Computed values

LaBiO<sub>3</sub> in R3c, no. 161 by r2SCAN => density 7.68 g/cm³, energy above competing phases 83 meV/atom, cohesive energy 5.40 eV/atom
Mn<sub>2</sub>Co<sub>4</sub>AlAs in I4<sub>1</sub>/amd, no. 141, double counting: fixed, kelvin: 600 by r²SCAN+DMFT at 600 K with a fixed double counting => magnetic ions' share of the states at the poorer edge of the gap by DMFT, taken as 0 if there is no gap or a wide band sets it 0.00 %
ScInSe2 in R-3m by an optimally tuned hybrid with spin-orbit coupling => computed band gap 0.6 eV
Ta3W2Ni4 in R-3m by r2SCAN => magnetic moment 0.0 μB/atom
MgTa<sub>2</sub>C<sub>3</sub> in C2/m, no. 12, (131) face by r2SCAN => surface energy 1.4 J/m2
InNbMoO<sub>7</sub> in Pca2<sub>1</sub>, no. 29 by r²SCAN+rVV10 => density 5.67 g/cm³, energy above competing phases 64 meV/atom, cohesive energy 5.85 eV/atom
SrRuSb<sub>2</sub> in Cmcm, no. 63 by r2SCAN => volume 25 Å³/atom
Hf<sub>2</sub>ZrCN<sub>2</sub> in P4/nmm, no. 129, (001) face, slab: large by r2SCAN => adsorption energy of CO by r2SCAN -0.80 eV